According to r2SCAN ΔSCF on r2SCAN+rVV10 geometries, a Si atom (in Br3Si; bonded to 3 Br, and to 2 O of the surface) of reacted SiBr4 (split into Br3Si (on Hf and O) and Br (on Hf)) on hydroxylated monoclinic HfO2(-111), with 2.3 terminal OH and 2.3 bridging OH per nm² (coverage 0.76 per nm²) (remark: not checked against measurements; other products may be lower) has a core-level Si 2p3/2 binding-energy shift (relative to Si bonded to 4 Br in gaseous SiBr4) of -1.51 eV, an initial-state part of the Si 2p3/2 shift (relative to Si bonded to 4 Br in gaseous SiBr4) of -0.50 eV and a final-state (screening) part of the Si 2p3/2 shift (relative to Si bonded to 4 Br in gaseous SiBr4) of -1.01 eV. According to HSE06 ΔSCF on r2SCAN+rVV10 geometries, a Si atom (in C3H9Si; bonded to 3 C, and to O of the surface) of reacted SiHMe3 (split into C3H9Si (on O) and H (on Zn)) on hydroxyl-terminated wurtzite ZnO(0001) with bridging OH at a surface density of 5.6 nm⁻² (surface coverage 0.92 nm⁻²) (remark: not checked against measurements; the slab has an unscreened polarization field; other products may be lower) has a core-level Si 2p3/2 binding-energy shift (relative to Si bonded to H and 3 C in gaseous SiHMe3) of -2.57 eV.